First-principles data

| crystal | theory | energy per atom referenced to the P21/c structure [meV/atom] |
|---|---|---|
| fluorite HfO2 | GGA-PBE | 80.34 |